Computed values

compound  space group  system  method  remark  electron effective mass [m_e]
W2CaBaO8  I-4  -  DFT-PBEsol  doubtful  2.01
Y3LaO4I4  I4mm  -  PBE+D3(BJ)  -  1.53
SnGe7Se5S3  Pm  -  rev-vdW-DF2  -  0.25
InAlSc8N10  P2/m  -  DFT (LDA)  doubtful: the gap is so narrow that the bands may be inverted  0.31
B2O3 (boron trioxide)  R-3c  two-dimensional (2D) nanosheet, 3 layers  DFT (LDA)  -  0.54
K2Ag2TiTe4  P42/mcm  -  DFT-r2SCAN  -  1.01
Zn3SSeTe  P3m1  -  DFT-PBEsol  -  0.10
2H ε-gallium(II) selenide  -  two-dimensional (2D) nanosheet, 2 layers  PBE+D3(BJ)  -  0.14
TiZr3O8  I-42m  -  DFT-PBE  -  2.80
Sn3SiO8  Immm  -  mBJ  -  0.31
Ta3NbO10  Pm  -  DFT-PBEsol  doubtful  1.34
Sb4Se3Te3  Pm  -  PBE+D3(BJ)  doubtful: the gap is so narrow that the bands may be inverted  0.30
Sn2SSe  Amm2  sheet, 1 layer  rev-vdW-DF2  -  0.13
Sn2Si3C5  P3m1  -  DFT-PBE  -  0.37
Sb6SSe2Te6  Cm  sheet, 2 layers  PBE+D3(BJ)  -  0.11
SnGeSSe  Pmc21  sheet, 3 layers  rev-vdW-DF2  -  0.48
In2SeS  Pmn21  -  PBEsol+D3  -  0.22
CrPS4 (chromium thiophosphate)  C2/m  two-dimensional (2D) nanosheet, 1 layer  DFT (LDA)  doubtful: the result may have an error that comes from the set-up or the analysis  0.64
SnGeSi4  C2221  -  DFT-r2SCAN  -  0.27
Mg6SSe2Te3  Cm  -  PBE+D3(BJ)  -  0.20
Zn2CdMgS4  P3m1  -  DFT-PBEsol  -  0.18
BiSbSe2Te  P2/m  two-dimensional (2D) nanosheet, 2 layers  PBE+D3(BJ)  -  0.10
Ge3SeS5  C2  -  GLLB-SC  -  0.47
ZrHfGe2O8  I-4m2  -  RPBE  -  0.47